Simulation summary

PBEsol gives a (110)-oriented surface of tetragonal Fe-Co-Pt-Ni compound Fe$_{2}$Co$_{2}$PtNi in #123 (film 4.1 angstroms in thickness) a theoretical VBM–CBM gap of 0.00 eV.
PET-OMat-S (machine-learned potential) predicts that cubic ordered InSb$_{0.75}$As$_{0.25}$ in #215 has a polycrystalline transverse sound velocity of 1.859 km s⁻¹ and a Debye temperature from elastic wave velocities of 189.1 K.
PBE gives a (11$\bar{2}$0)-oriented surface of alpha-lithium gallate in #166 (film 4.3 angstroms in thickness) an ionization energy of 5.42 eV.
PBE predicts that a (100)-oriented surface of tetragonal yttrium nickel borocarbide in #139 (film 3.5 angstroms in thickness) has a DOS within ~0.2 eV of E$_{F}$ of 0.551 states/eV per atom.
WC gives a (11$\bar{2}$0)-oriented surface of ferroelectric lithium niobate in #161 (film 7.7 angstroms in thickness) an electron affinity of 4.26 eV. Measurements on LiNbO3 (R3c) find an electron affinity of 1.5 eV.
r2SCAN gives cubic LiGaGe (lithium gallium germanide) in #216 a v$_{L}$ (polycrystal) of 4.947 km s⁻¹, a polycrystalline transverse sound velocity of 3.031 km s⁻¹ and a Debye temperature from elastic wave velocities of 382.4 K.
PBE+D3 predicts that MgZnCl4 in C2/m has a formation energy per atom of -1.56 eV/atom.
SevenNet-l3i5 (machine-learned potential) predicts that the O$_{N}$ defect (site 1 of 3) in trigonal Al$_{2}$NP in #156 (sublattice concentration 1/9) has a ΔE$_{sub}$ of -2.25 eV.